First-principles data

rev-vdW-DF2 run on HfTiNb2N4 in P2/m finished: DOS near EF (about ±0.2 eV) = 0.413 states/eV per atom
PBE run on Tl9Sb2AsS9 in P3m1, +3% biaxial strain in the (11-20) plane finished: lattice parameter along the a axis = 10.01 Å, lattice parameter c = 7.777 Å, mass per unit volume = 6.163 g cm⁻³, average nearest-neighbor distance = 2.673 Å, minimum first-shell distance around As = 2.287 Å, maximum first-shell bond length around arsenic = 2.295 Å